Simulation summary

rhombohedral Al3Ga4N3Sb4 [R3m]
functional: r²SCAN
volume per atom: 20.5 Å³ per atom